DFT results

We ran DFT (r2SCAN) on Ca2Au3In4 (Pnma) and found that its volume-normalised absorption cross-section of a small spherical particle in water over 400–700 nm is 15 μm²/μm³ and its volume-normalised absorption cross-section of a small spherical particle in water over 700–1350 nm is 4.8 μm²/μm³.
We ran DFT (r2SCAN) on Nb2AuC (R-3m) and found that its volume-normalised absorption cross-section of a small spherical particle in water over 400–700 nm is 13 μm²/μm³ and its volume-normalised absorption cross-section of a small spherical particle in water over 700–1350 nm is 5.1 μm²/μm³.
We ran DFT (r2SCAN) on Ba3Ag2Zn9 (Immm) and found that its volume-normalised absorption cross-section of a small spherical particle in water over 400–700 nm is 21 μm²/μm³ and its volume-normalised absorption cross-section of a small spherical particle in water over 700–1350 nm is 5.9 μm²/μm³.
We ran r²SCAN+rVV10 on SrIr (P63/mmc) and found that its volume-normalised absorption cross-section of a small spherical particle in water over 400–700 nm is 18 μm²/μm³ and its volume-normalised absorption cross-section of a small spherical particle in water over 700–1350 nm is 11 μm²/μm³.
When Sr2Pt4SnBi3 (P-4m2) is calculated with r²SCAN+rVV10, the volume-normalised absorption cross-section of a small spherical particle in water over 400–700 nm is 23 μm²/μm³ and the volume-normalised absorption cross-section of a small spherical particle in water over 700–1350 nm is 7.1 μm²/μm³.
When CaRh2Si (P63/mmc) is calculated with DFT (r2SCAN), the volume-normalised absorption cross-section of a small spherical particle in water over 400–700 nm is 20 μm²/μm³ and the volume-normalised absorption cross-section of a small spherical particle in water over 700–1350 nm is 4.1 μm²/μm³.
When Ho2Fe2O7 (Fd-3m) is calculated with r²SCAN+U, the volume-normalised absorption cross-section of a small spherical particle in water over 400–700 nm is 12 μm²/μm³ and the volume-normalised absorption cross-section of a small spherical particle in water over 700–1350 nm is 15 μm²/μm³.
We ran DFT (r2SCAN) on Hf3ZrC2Sb2 (P3m1) and found that its volume-normalised absorption cross-section of a small spherical particle in water over 400–700 nm is 17 μm²/μm³ and its volume-normalised absorption cross-section of a small spherical particle in water over 700–1350 nm is 5.6 μm²/μm³.
When BaCr2P2 (I4/mmm) is calculated with DFT (r2SCAN), the volume-normalised absorption cross-section of a small spherical particle in water over 400–700 nm is 16 μm²/μm³ and the volume-normalised absorption cross-section of a small spherical particle in water over 700–1350 nm is 13 μm²/μm³.
We ran DFT (r2SCAN) on HfZr2InN (P4/mmm) and found that its volume-normalised absorption cross-section of a small spherical particle in water over 400–700 nm is 10 μm²/μm³ and its volume-normalised absorption cross-section of a small spherical particle in water over 700–1350 nm is 6.0 μm²/μm³.
We ran DFT (r2SCAN) on Ag5Zn2Al (Pbam) and found that its volume-normalised absorption cross-section of a small spherical particle in water over 400–700 nm is 18 μm²/μm³ and its volume-normalised absorption cross-section of a small spherical particle in water over 700–1350 nm is 2.3 μm²/μm³.
We ran DFT (r2SCAN) on Sc4Cu3In (R-3m) and found that its volume-normalised absorption cross-section of a small spherical particle in water over 400–700 nm is 20 μm²/μm³ and its volume-normalised absorption cross-section of a small spherical particle in water over 700–1350 nm is 11 μm²/μm³.
When Zr3NiRhAuZn3 (P-6) is calculated with DFT (r2SCAN), the volume-normalised absorption cross-section of a small spherical particle in water over 400–700 nm is 13 μm²/μm³ and the volume-normalised absorption cross-section of a small spherical particle in water over 700–1350 nm is 5.2 μm²/μm³.
When Zr2AuZn (P4/mmm) is calculated with DFT (r2SCAN), the volume-normalised absorption cross-section of a small spherical particle in water over 400–700 nm is 21 μm²/μm³ and the volume-normalised absorption cross-section of a small spherical particle in water over 700–1350 nm is 5.5 μm²/μm³.
When LaMgNi8B2 (P6/mmm) is calculated with DFT (r2SCAN), the volume-normalised absorption cross-section of a small spherical particle in water over 400–700 nm is 19 μm²/μm³ and the volume-normalised absorption cross-section of a small spherical particle in water over 700–1350 nm is 4.0 μm²/μm³.
We ran DFT (r2SCAN) on Sr2GeSi (P21/m) and found that its volume-normalised absorption cross-section of a small spherical particle in water over 400–700 nm is 9.5 μm²/μm³ and its volume-normalised absorption cross-section of a small spherical particle in water over 700–1350 nm is 7.1 μm²/μm³.
We ran DFT (r2SCAN) on Sc6Pd5Bi (Immm) and found that its volume-normalised absorption cross-section of a small spherical particle in water over 400–700 nm is 22 μm²/μm³ and its volume-normalised absorption cross-section of a small spherical particle in water over 700–1350 nm is 9.3 μm²/μm³.
We ran DFT (r2SCAN) on LiLaMg11 (C2/m) and found that its volume-normalised absorption cross-section of a small spherical particle in water over 400–700 nm is 12 μm²/μm³ and its volume-normalised absorption cross-section of a small spherical particle in water over 700–1350 nm is 2.9 μm²/μm³.
We ran DFT (r2SCAN) on Mg2PdZn3 (R-3m) and found that its volume-normalised absorption cross-section of a small spherical particle in water over 400–700 nm is 16 μm²/μm³ and its volume-normalised absorption cross-section of a small spherical particle in water over 700–1350 nm is 3.8 μm²/μm³.
When Rh5In4Ga (P4/mmm) is calculated with DFT (r2SCAN), the volume-normalised absorption cross-section of a small spherical particle in water over 400–700 nm is 19 μm²/μm³ and the volume-normalised absorption cross-section of a small spherical particle in water over 700–1350 nm is 6.5 μm²/μm³.
When La3Mg2In4 (C2/m) is calculated with DFT (r2SCAN), the volume-normalised absorption cross-section of a small spherical particle in water over 400–700 nm is 17 μm²/μm³ and the volume-normalised absorption cross-section of a small spherical particle in water over 700–1350 nm is 5.2 μm²/μm³.
We ran DFT (r2SCAN) on Y2TiRh5B2 (P4/mbm) and found that its volume-normalised absorption cross-section of a small spherical particle in water over 400–700 nm is 12 μm²/μm³ and its volume-normalised absorption cross-section of a small spherical particle in water over 700–1350 nm is 5.9 μm²/μm³.
When Fe3Co (Cmme) is calculated with DFT (r2SCAN), the volume-normalised absorption cross-section of a small spherical particle in water over 400–700 nm is 16 μm²/μm³ and the volume-normalised absorption cross-section of a small spherical particle in water over 700–1350 nm is 5.7 μm²/μm³.
We ran DFT (r2SCAN) on Fe6IrPt (P4/mmm) and found that its volume-normalised absorption cross-section of a small spherical particle in water over 400–700 nm is 15 μm²/μm³ and its volume-normalised absorption cross-section of a small spherical particle in water over 700–1350 nm is 5.1 μm²/μm³.
We ran r²SCAN+rVV10 on Sr2ZnBi2 (Ibam) and found that its volume-normalised absorption cross-section of a small spherical particle in water over 400–700 nm is 9.4 μm²/μm³ and its volume-normalised absorption cross-section of a small spherical particle in water over 700–1350 nm is 1.3 μm²/μm³.
When Ca2CuAg3 (Fmmm) is calculated with DFT (r2SCAN), the volume-normalised absorption cross-section of a small spherical particle in water over 400–700 nm is 30 μm²/μm³ and the volume-normalised absorption cross-section of a small spherical particle in water over 700–1350 nm is 8.0 μm²/μm³.
We ran r²SCAN+rVV10 on Ni2SbTe (P-3m1) and found that its volume-normalised absorption cross-section of a small spherical particle in water over 400–700 nm is 19 μm²/μm³ and its volume-normalised absorption cross-section of a small spherical particle in water over 700–1350 nm is 4.2 μm²/μm³.
When Zr2NbRu5B2 (P4/mbm) is calculated with DFT (r2SCAN), the volume-normalised absorption cross-section of a small spherical particle in water over 400–700 nm is 6.8 μm²/μm³ and the volume-normalised absorption cross-section of a small spherical particle in water over 700–1350 nm is 2.2 μm²/μm³.
When MoIr2 (Cmcm) is calculated with DFT (r2SCAN), the volume-normalised absorption cross-section of a small spherical particle in water over 400–700 nm is 6.6 μm²/μm³ and the volume-normalised absorption cross-section of a small spherical particle in water over 700–1350 nm is 3.4 μm²/μm³.
We ran DFT (r2SCAN) on CaPd3Si2 (P6/mmm) and found that its volume-normalised absorption cross-section of a small spherical particle in water over 400–700 nm is 24 μm²/μm³ and its volume-normalised absorption cross-section of a small spherical particle in water over 700–1350 nm is 6.8 μm²/μm³.
When Ti3Rh2Cu (P4/mmm) is calculated with DFT (r2SCAN), the volume-normalised absorption cross-section of a small spherical particle in water over 400–700 nm is 14 μm²/μm³ and the volume-normalised absorption cross-section of a small spherical particle in water over 700–1350 nm is 5.2 μm²/μm³.
When Au2AlSn2 (Cmc21) is calculated with DFT (r2SCAN), the volume-normalised absorption cross-section of a small spherical particle in water over 400–700 nm is 15 μm²/μm³ and the volume-normalised absorption cross-section of a small spherical particle in water over 700–1350 nm is 3.7 μm²/μm³.